DFT results

Q: What does ωB97M-V without VV10//ωB97X-D3(BJ) give for gaseous Ti(OMe)4(OH2) (name: aquatetramethoxotitanium) (remark: not checked against measurements)?
A: The mean static electronic polarizability ⟨α⟩ is 17.6 Å^3.

Q: What does ωB97M-V//ωB97X-D3(BJ) give for the gas-phase reaction Si(CH3)2(N(CH3)2)2 + SiH(NH2)3 → SiH(CH3)2(N(CH3)2) + Si(NH2)3(N(CH3)2) (second reactant: a molecular model of a hydride on nitride; surface modeled: silicon nitride) (remark: not checked against measurements)?
A: The activation enthalpy at 298 K relative to the separated reactants on the singlet surface is 87.0 kJ/mol.